VFePdPt [I-4m2] by r²SCAN -> Fe–Pt nearest-neighbor distance 2.69 Å, V–Pd nearest-neighbor distance 2.69 Å
CuSiF6·4H2O [P2_1/c] by r2SCAN+rVV10 -> volume magnetization μ0M 0.069 T
Ca2AgAu [Amm2] by r²SCAN -> shear modulus 17.7 GPa, modulus of elasticity 47.0 GPa, Poisson ratio 0.33, mass per unit volume 6.17 g/cm^3, B 44.7 GPa, universal anisotropy index A^U 0.57
trigonal weberite Na2MnCrF7 by r2SCAN+U shifted to the HSE06 gap -> refractive index n (λ → ∞) 1.46, ε_inf 2.14, optical constant n at 589 nm 1.48, long-wavelength Δn 0.006, double refraction for 589 nm light 0.007, Abbe number (νd) 46
BaPu2F8 [P-1] by r²SCAN -> ΔHf -4.2 eV atom⁻¹
Pb2ScAlSe5 [Cmc2_1] by r2SCAN+rVV10 -> Al–Se nearest-neighbor distance 2.34 Å, Sc–Se nearest-neighbor distance 2.66 Å, Pb–Se nearest-neighbor distance 2.89 Å
K6AuH2F3 [C2/m] by r²SCAN -> mean atomic volume 23 Å³ per atom
Y5CoTe4 [I4/m] by r2SCAN+rVV10 -> n-type DOS effective mass 2.2 m0, effective density of states in the conduction band at 300 K 8.3e+19 per cm³, energy difference from the first conduction band to the next with the same spin 0.13 eV, hole mass 2.4 m0, m*_DOS,h 4.6 m0, effective density of states in the valence band at 300 K 2.5e+20 per cm³
CaMnSe2 [P-3m1] by r²SCAN -> mh* (ab plane) 0.85 m0, hole effective mass along [001] 1.5 m0
Cs4LiPu3O12 [I4/m] by r2SCAN+U -> Cs 5p PDOS per atom integrated over occupied states 5.9, centroid of the occupied Cs 5p PDOS (E_VBM = 0) -6.36 eV, Pu 6d PDOS per atom integrated over occupied states 1.6, centroid of the occupied Pu 6d PDOS (E_VBM = 0) -3.57 eV, Pu 5f PDOS per atom integrated over occupied states 4.8, centroid of the occupied Pu 5f PDOS (E_VBM = 0) -2.05 eV
LaFe2SiN [Cmcm] by r²SCAN -> magnetization M 0.0 μB/atom
CuCrZrS4 [P2/m] by r²SCAN -> mean atomic volume 18 Å³ per atom
In2Se [Pnnm] by r2SCAN+rVV10 -> In-5s N(EF) per eV per In atom 0.14, In-5p N(EF) per eV per In atom 0.23, Se-4p N(EF) per eV per Se atom 0.19
RhSiTe3 [R-3] by HSE -> calculated min. direct gap 1.39 eV, calculated band gap with SOC 0.58 eV, calculated minimum direct band gap with spin-orbit coupling 1.29 eV
Yb3ScO6 [R-3] by r²SCAN -> depth of the opposite-spin VBM below the overall VBM 0.54 eV, absolute difference between majority- and minority-spin CBM energies 3.54 eV
Sc4IrCu3 [R-3m] by r²SCAN -> real permittivity ε′ at 633 nm -1.7, imaginary part of the relative permittivity at 633 nm 10
Ba3Bi2O7 [I4/mmm] by r²SCAN -> wavelength of the reflectance dip 700 nm, reflectance R(λ_dip) 2 %
Mg3Ag4Ga [Immm] by r²SCAN -> Ag-4d N(EF) per eV per Ag atom 0.030, Ga-4s N(EF) per eV per Ga atom 0.073, Ga-4p N(EF) per eV per Ga atom 0.65
Ca8Mg2Cu [C2/m] by r²SCAN -> absorptive part of the interband relative permittivity at 3 eV 3.4, absorptive part of the interband relative permittivity at 5 eV 2.7
TlCuPuSe3 [Cmcm] by r2SCAN+rVV10 -> hole effective mass along [001] 1.2 m0, hole effective mass along the a axis 6.2 m0, m*h,b 19 m0
TaFe4Sn [F-43m] by r²SCAN -> ratio of absorption cross-section to particle volume for a small sphere suspended in water at wavelengths of 400 to 700 nm 12 μm²/μm³, ratio of absorption cross-section to particle volume for a small sphere suspended in water at wavelengths of 700 to 1350 nm 3.4 μm²/μm³
Cu6Zn3As4S12 [P1] by r²SCAN -> energy separation between the two highest valence bands 0.01 eV
Co5Ni6Ir [Immm], Mössbauer signal from 193Ir nuclei by r²SCAN -> Ir isomer shift relative to Ir metal 0.92 mm/s
LuRu3B2 [P6/mmm] by r²SCAN -> Lu-5d N(EF) per eV per Lu atom 0.13, Lu-4f N(EF) per eV per Lu atom 0.007, Ru-4d N(EF) per eV per Ru atom 1.01, B-2p N(EF) per eV per B atom 0.12
PtAg2Au5 [Pbam] by r²SCAN -> electronic density of states N(EF) with SO coupling 0.30 per eV per atom
BiFeF6 [R-3] by r2SCAN+U -> calculated min. direct gap 3.15 eV, calculated band gap with SOC 3.03 eV
Ag6Mo10O33 [P-1] by r²SCAN -> n-type DOS effective mass 8.3 m0, effective density of states in the conduction band at 300 K 6e+20 per cm³, CB1–CB2 separation 0.01 eV, hole mass 5.7 m0, m*_DOS,h 7.1 m0, effective density of states in the valence band at 300 K 4.8e+20 per cm³
MgMn4Rh5 [P4/mmm] by r²SCAN -> B0 167 GPa
Sr3Ga2P4 [Pnnm] by r2SCAN+rVV10 -> B/G ratio 1.53, longitudinal acoustic velocity 4.98 km/s, transverse sound velocity 2.94 km/s, mean sound velocity vm 3.26 km/s, θD 333 K, glass limit of κ_lat 0.71 W/mK
Zr2FeRh [P4/mmm] by r²SCAN -> Zr magnetic moment -0.26 Bohr magnetons, Fe magnetic moment 1.79 Bohr magnetons, Rh magnetic moment 0.05 Bohr magnetons
CsYMnTe3 [Cmcm] by r2SCAN+rVV10 -> Cs 5p PDOS per atom integrated over occupied states 6.0, centroid of the occupied Cs 5p PDOS (E_VBM = 0) -8.32 eV, Y 4d PDOS per atom integrated over occupied states 1.9, Mn 3d PDOS per atom integrated over occupied states 5.4, centroid of the occupied Mn 3d PDOS (E_VBM = 0) -2.85 eV, Te 5s PDOS per atom integrated over occupied states 1.8
K2CoO2 [P2_1/c] by r2SCAN+U -> maximum spin moment within an atomic sphere 2.29 Bohr magnetons, ΔE (lowest non-altermagnetic order minus lowest altermagnetic order) -41 meV per magnetic atom